According to LAK with a full core hole on r²SCAN geometries, an O atom (neighbours Ga at 1.79 Å (which has 4 O), In at 2.09 Å (5 O), In at 2.21 Å (4 O); 2.82 Å from the defect) at an O vacancy (charge 0; the missing O was bonded to 1 In, 1 Ga and 1 Zn; nearest metals In at 1.5 Å, Zn at 1.7 Å, Ga at 2.7 Å, Zn at 2.9 Å and Zn at 3.5 Å) in low-density a-InGaZnO4 (ρ = 4.75 g/cm³) (1 eV broadening, energy scale calibrated to ZnO's measured peak) (remark: not checked against measurements; a learned potential made the glass; includes a lasting rearrangement of the glass) has an absolute height of the 1st of 3 peaks in the oxygen K-edge absorption spectrum of 0.88 Mb, a cross section at the 2nd of 3 maxima in the O K-edge NEXAFS of 0.83 Mb and an O K-edge XANES peak cross-section (peak 3 of 3) of 0.52 Mb.